Calculated properties

With r2SCAN+rVV10, we obtain for BrF3 adsorbed on α-cristobalite SiO2(101) with 4.9 single silanols per nm² (coverage 0.61 per nm², intact) a shortest bond from adsorbate Br to surface O of 2.37 Å, a shortest hydrogen bond (O-H···F, from the surface's H to the acceptor) of 1.77 Å and a largest change in Br-F bond length on adsorption of 0.125 Å.
Calculations on Br2 on Si(100)-(2×1) bearing an OH–H pair on every dimer in the same-side (non-alternating) arrangement along the row (adsorbed without dissociation, 0.85/nm²) with r2SCAN+rVV10 (remark: at best metastable, as a reacted form is lower in r2SCAN+rVV10) yield a shortest bond from adsorbate Br to surface O of 2.54 Å, a shortest hydrogen bond (O-H···Br, from the surface's H to the acceptor) of 2.50 Å and a largest change in Br-Br bond length on adsorption of 0.048 Å.